First-principles data

LAK with a full core hole on r2SCAN geometries predicts that an O atom (neighbours In at 2.11 Å (which has 5 O), In at 2.17 Å (6 O), In at 2.26 Å (5 O), Zn at 2.27 Å (5 O)) in amorphous InZnO_x (In/Zn = 2/1) (non-defective cell, melt-quench realization 5, spectrum broadened by 1 eV, photon energies calibrated using the experimental ZnO peak) (remark: not checked against measurements; a learned potential made the glass) has a cross section at the 1st of 2 maxima in the O K-edge NEXAFS spectrum of 0.95 Mb and a peak absorption cross section at the oxygen K edge (2nd peak out of 2) of 0.80 Mb.
r2SCAN with half a core hole gives an O atom (of a hydroxyl; neighbours Ga at 1.90 Å (which has 5 O), In at 2.09 Å (6 O); H at 0.983 Å; 0.98 Å from the defect) at interstitial H (charge +1; as a hydroxyl; nearest metals Ga at 2.5 Å, Ga at 2.6 Å, Ga at 2.6 Å, Zn at 2.7 Å and In at 2.8 Å) in amorphous In-Ga-Zn-O (In:Ga:Zn = 2:3:1) (1 eV smearing, energy calibration from the experimental ZnO peak position) (remark: not checked against measurements; a learned potential made the glass) a cross section at the 1st of 2 maxima in the O K-edge NEXAFS spectrum of 0.66 Mb and a peak absorption cross section at the oxygen K edge (2nd peak out of 2) of 1.14 Mb.
LAK with a full core hole on r2SCAN geometries gives an O atom (neighbours Ga at 1.91 Å (which has 5 O), Ga at 1.96 Å (4 O), Ga at 1.97 Å (5 O), Ga at 2.14 Å (4 O)) in amorphous Ga2O3 (defect-free, quenched sample 5, 1 eV broadening, energy scale calibrated to ZnO's measured peak) (remark: not checked against measurements; a learned potential made the glass) a cross section at the 1st of 3 maxima in the O K-edge NEXAFS spectrum of 1.53 Mb, a peak absorption cross section at the oxygen K edge (2nd peak out of 3) of 0.90 Mb and an absolute height of the 3rd of 3 oxygen K-edge absorption peaks of 0.32 Mb.
LAK with a full core hole on r2SCAN geometries gives an O atom (neighbours Ga at 1.79 Å (which has 4 O), Ga at 1.93 Å (5 O), In at 2.17 Å (6 O)) in amorphous InGaO_x (In/Ga = 1/5) (quenched configuration 3, free of defects, after an energy-lowering rearrangement, broadening width 1 eV, measured ZnO peak used as the energy calibration standard) (remark: not checked against measurements; a learned potential made the glass) a cross section at the 1st of 3 maxima in the O K-edge NEXAFS spectrum of 1.22 Mb, a peak absorption cross section at the oxygen K edge (2nd peak out of 3) of 0.74 Mb and an absolute height of the 3rd of 3 oxygen K-edge absorption peaks of 0.66 Mb.